DFT results

Crystal	Symmetry	System	Functional	Result	measured
S2As2O9	P2_1/c	-	HSE06+D3(BJ)	theoretical band gap 6.01 eV	-
MnS6F2	C2/m	-3.6% biaxial strain in the (010) plane	rev-vdW-DF2	net magnetic moment 0.56 μB per atom	-
CaFe2B2	I4/mmm	-	DFT-LDA	volume 12.2 Å³ per atom	-
Zr4Mo2C3	P3m1	-	r2SCAN meta-GGA	density of states within about 0.2 eV of the Fermi level 0.941 states/eV per atom	-
Sr3Mg2P4	C2/m	-	HSE06 hybrid DFT	theoretical band gap 0.48 eV	-
SnWO5	C2	+2% uniaxial strain along [010]	MACE-MPA-0 (machine-learned potential)	volume 12.5 Å³ per atom	-
CuAs2O6	P-1	-1.6% uniaxial strain along [010]	r2SCAN+D3(BJ)	largest spin moment on one atom 0.641 μB; energy relative to the unstrained cell 1.674 meV/atom; uniaxial stress, positive in tension -2.274 GPa	-
DyNi2Pb	Fm-3m	-	HISS	density of states within about 0.2 eV of the Fermi level 1.476 states/eV per atom; spin polarisation near the Fermi level -79.76 %; largest spin moment on one atom 5.157 μB	-
La3Pd4Pb4	Immm	-	r2SCAN meta-GGA	density 9.859 g/cm³; mean distance to the nearest neighbour 2.862 Å; lattice constant a 4.163 Å; lattice constant b 4.914 Å; lattice constant c 27.52 Å; mean distance from the Pb site to its first shell of neighbours 2.769 Å	-
ZrSiS4	I4_1/amd	-	DFT (PBEsol)	formation energy -1.07 eV per atom	-
AgGaS2	P3m1	-1.5% uniaxial strain along [11-20]	HSE06 hybrid DFT	theoretical smallest direct gap 1.650 eV; hole mass (harmonic mean over directions) 0.698 m_e; energy relative to the unstrained cell -3.381 meV/atom; uniaxial stress, positive in tension 1.800 GPa	unstrained AgGaS2 (chalcopyrite, I-42d): band gap 2.76 eV
TiSn2NbS8	P3m1	-	PBEsol+DMFT	largest lasting moment of a d shell in the paramagnet 0.228 μB; largest instantaneous moment of a d shell 1.683 μB; mass enhancement of the quasiparticles 1.167	-
HgMg4S5	I-4	+1.5% uniaxial strain along [110]	r2SCAN meta-GGA	volume 23.3 Å³ per atom	-
HfZr5C6	C2/m	-	PET-OMAD-S (machine-learned potential)	volume 12.6 Å³ per atom	-
RhAuCu4	Pmmm	-3% biaxial strain in the (001) plane	PET-OMAD-S (machine-learned potential)	volume 12.5 Å³ per atom	-
Mg4ZnHgAs4	P3m1	-4.5% uniaxial strain along [0001]	PET-MAD-S 1.6+D3(BJ) (machine-learned potential)	energy relative to the unstrained cell 12.81 meV/atom; uniaxial stress, positive in tension -4.464 GPa	-